Compound, Space group, Case, Theory, Remark, Result
PtZn15Sn16Sb16P16, P1, -, r2SCAN+rVV10, -, bulk modulus 62 GPa
Cd4OS3, Pmn2_1, substitutional C on the O site (C_O), "r2SCAN, against HSE06's band edges", -, "defect's deepest level, from the nearer band edge 0.83 eV"
Ce-Rh-Cd compound CeRhCd, P-62m, -, r2SCAN meta-GGA, -, volume 22.1 Å³/atom
(11-21) langasite-type TaFe3Sr3Si2O14 surface, -, -, r2SCAN meta-GGA, may be polar, surface energy 1.08 J/m2
Li-Ga compound Li2Ga, Cmcm, -, r2SCAN+rVV10, -, bulk modulus 36 GPa
zirconium tantalum nitride ZrTaN, P4/nmm, (001) slab, r2SCAN meta-GGA, -, work function 2.88 eV
chromium niobium oxide Cr2NbO6, P4_2/mnm, -, r2SCAN meta-GGA, -, bulk modulus 238 GPa
CuCdGaS3, C2221, (011) surface, r2SCAN meta-GGA, -, surface energy 0.50 J/m2